YMgAgAu (F-43m); r2SCAN; L* (CIELAB colour): 79; CIELAB a*: 11; b*: 25; C*_ab: 28